According to r2SCAN with semicore states, an In atom (bonded to 4 O at 2.07 to 2.11 Å) in non-crystalline In–Ga–Zn oxide with [In]:[Ga]:[Zn] = 3:2:1 (melt-quench model no. 5, without defects) (remark: such values missed their lab check, which had only other elements; a learned potential made the glass) has a ¹¹⁵In NMR quadrupolar coupling parameter C_Q of -299 MHz. According to RPBE on r2SCAN+rVV10 geometries, a shorted metal-ferroelectric-metal structure of Pca2_1 Hf₀.₅Zr₀.₅O₂(001) with W(110) as top and bottom electrodes (8 cation planes thick, ordered alloy, bcc W strained to fit the film, abrupt single-domain model, polarization counted from cubic fluorite, with Pt in place of the metal of the electrode's first plane at its top interface, at the top electrode) (remark: the same calculation in r2SCAN+rVV10 missed its lab check; an electrode reconstructed; includes any change in the interface's bonding) has a change in electron barrier height on polarisation reversal (pointing away from the electrode minus towards it) of -0.85 eV. At the DFT-r2SCAN level, a Zn atom (with a share of the trapped electrons; neighbours O at 1.97, 2.00 and 2.07 Å; nearest metal Zn at 2.51 Å; 1.81 Å from the defect) at an O vacancy (charge 0; the missing O was bonded to 4 Zn; nearest metals Zn at 1.6 Å, Zn at 1.8 Å, Zn at 1.8 Å, Zn at 2.2 Å and Zn at 2.7 Å) in a-In-Zn-O (cation ratio In:Zn = 1:5) (remark: not checked against measurements; a learned potential made the glass; it may ionize in a larger cell; with the core hole its sign may differ) shows an initial-state contribution to the Zn 1s binding energy shift from the average over Zn atoms in the defect-free film of 0.63 eV and a change in the atom's initial-state Zn 1s binding energy on introducing the defect of 0.79 eV. According to r2SCAN+rVV10, an SnS-type monolayer of Pb2SeTe (Pb and Se above, Pb and Te below) (in a form with no polar shift, on the polar form's lattice) (remark: not checked against measurements) has a total energy minus that of the polar form of 11.84 meV per 4-atom cell. At the DFT-r2SCAN level, Mo on Si's site at the C core of the basal 90° Shockley partial in SiC in P63mc (4H polytype, Burgers vector 1/3⟨1-100⟩, line along ⟨11-20⟩, glide plane (0001), core structure: glide set, with the double-period reconstruction, one defect per 12.3 Å of line) (remark: an electronic state is unsure) shows a nearest-neighbor distance of Mo at the dislocation core, charge state 0 of 1.82 Å, a Löwdin atomic charge of Mo at the dislocation core (defect charge state 0) of 1.05 e, a distance of the lowest-energy site from the dislocation core centre, charge state 0 of 0.6 Å and an excess Voronoi cell volume in the defect-free core at its preferred segregation site (charge state 0) of 5.9 %. According to DFT-PBEsol, the band of the antisymmetric C-H stretch of CH3 bonded to Si (4 modes per cell) at the reacting site after the step O-H* + SiMe3(OEt) → O-SiMe2(OEt)* + CH4 on SiO₂ (amorphous, surface OH: 4.1 nm⁻²) (1.5 nm² per periodic cell) (remark: one small patch, and a learned potential made the glass; the product may have lower forms) has an average interatomic distance in the bonds that stretch of 1.103 Å. According to rev-vdW-DF2, O at a subsurface interstitial site of Cu(100) (3 O* per cell, areal density 5.1 nm⁻², weakest-binding one moved to its minimum-energy site in the first 2.15 Å under the surface, other O* staying adsorbed) has a z(O) − z(top atoms of clean surface) of -1.15 Å, a minimum O–Cu interatomic distance of 1.98 Å, a d(O–O) to the nearest other atom of the adlayer of 2.90 Å and a q_Bader(O) of -1.03 e. According to DFT-HSE06, a cobalt interstitial (Coᵢ) in alpha-aluminum(III) oxide in R-3c, no. 167 (charge 0, spin 1/2, about C1 symmetry, nucleus: O with 4 Al at 1.82 to 2.22 Å and 1 Co at 1.97 Å, 1.97 Å from the atom with the most spin) (remark: this charge is never the stable one) has an isotropic part of the ¹⁷O hyperfine tensor of -0.66 MHz, a ¹⁷O anisotropic HFCC A_aniso (A∥ = A_iso + 2A_aniso) of -4.46 MHz, a quadrupolar coupling constant χ of oxygen-17 of 0.95 MHz, a η of 0.41, a spin-up minus spin-down electron count in the atom's Voronoi cell of 0.007 electrons and a local p-channel spin population (PAW-sphere projection) of 0.004 electrons. At the r2SCAN+rVV10//rev-vdW-DF2 level, the reaction Ti(CH3)(Cp)* → Ti(CH3)* + (Cp)* on Si/Ti-terminated C54-TiSi2(131) (axes a < b < c) (remark: this method puts whole depositions too far uphill) shows a ΔE_rxn (species adsorbed separately) of 0.97 eV. At the r2SCAN with HSE06 band edges level, a sodium interstitial (Naᵢ) in cubic Zn₃MgSe₄ in P-43m, no. 215 (chemically ordered alloy) (remark: a lower state may be missing) shows a most positive stable charge state of 1 e and a lowest stable charge state of 0.00 e. At the LAK with a full core hole on r2SCAN geometries level, an O atom (neighbours Zn at 1.91 Å (which has 4 O), Zn at 1.93 Å (4 O), Zn at 1.96 Å (4 O); 3.11 Å from the defect) at an O vacancy (charge +2; the missing O was bonded to 2 In and 2 Zn; nearest metals Zn at 1.8 Å, In at 2.6 Å, Zn at 2.6 Å, In at 2.7 Å and In at 3.4 Å) in non-crystalline In–Ga–Zn oxide with [In]:[Ga]:[Zn] = 2:1:3 (smeared by 1 eV, energy axis anchored to the peak position measured for ZnO) (remark: not checked against measurements; a learned potential made the glass; includes a lasting rearrangement of the glass) shows an oxygen K-edge photoabsorption cross section at peak 1 of 3 of 0.78 Mb, an O K-edge absorption cross section at the 2nd of 3 peaks of 0.88 Mb and an O K-edge XANES peak cross-section (peak 3 of 3) of 0.41 Mb. According to r2SCAN+rVV10 on r2SCAN geometries, the recoil ejection of Zr from the surface of initially bare monoclinic ZrO2(-111), then modified (O replaced by 2 Cl: 3.0 per nm²) (kick along the outward normal to the Zr atom, which has 4 Zr-O and 2 Zr-Cl bonds to the surface and lies 2.35 Å below the highest atom, 1.33 nm² cell at 0 K) (remark: not checked against measurements; the free atom's calculated spin isn't the real one's) has an unrelaxed removal energy of neutral Zr (all atoms fixed) of 22.66 eV. At the PBEsol ΔSCF on HSE06 geometries level, an O atom (bonded to 2 Si at 1.59 to 1.70 Å with an angle of 163°; 2.4 Å from the defect's centre; 0.4 Å into the Si0.75Ge0.25 from the interface) at a Ge vacancy (charge -1; spin moment 1 μB; 2.1 Å into the Si0.75Ge0.25 from the interface) in a stack of SiO₂/Si₀.₇₅Ge₀.₂₅(001) system with the in-plane lattice parameter fixed to that of Si (remark: atoms' shifts narrowly missed their lab check; one small model of the interface; the alloy is an ordered stand-in; the mean of any spin-split line) shows a ΔBE (O 1s, same atom, with defect minus without) of -1.07 eV. At the optB88-vdW//rev-vdW-DF2 level, the reaction Ir(CH2CHCHCH2)(Cp)* → Ir(CH2CHCHCH2)* + (Cp)* on Ir(111) precovered with 5.6 NH per nm² (slab cell with a surface area of 1.61 nm²) (remark: the same calculation in rev-vdW-DF2 missed its lab check on clean surfaces' barriers; the layer has a lower arrangement that the search missed; counts from the reactant's rearranged layer; the top may be too high, as its layer is in a higher form than the reactant's; the search may have missed a lower arrangement of the layer; DFT didn't follow the whole path; it binds differently on the clean surface; the clean surface's value is doubtful) shows a coverage-induced shift of the transition-state energy from its clean-surface value, both relative to the gas phase of 1.48 eV. At the PBEsol on HSE06 geometries level, a platinum interstitial (Ptᵢ) in wurtzite gallium mononitride (charge +3, spin 1/2, about C1 symmetry, nucleus: Ga with 4 N at 1.93 to 1.98 Å, 4.32 Å from the atom with the most spin) (remark: this charge is never the stable one) shows a ⁶⁹Ga quadrupolar coupling constant C_Q of 21.5 MHz and a spin-up minus spin-down electron count in the atom's Voronoi cell of 0.029 electrons. At the rev-vdW-DF2 level, the band of the rock of BH2 bonded to Si and Sn (one mode per cell) at the reacting site after the step BH3(g) → BH2* + H* (at the two atoms of one dimer (bare Si and bare Sn)) on clean Si(001)-2×1 (2.4 nm² cell) (remark: not checked against measurements; the product may have lower forms) shows an IR intensity per cell from the dynamic dipole normal to the surface of 0.0 km/mol.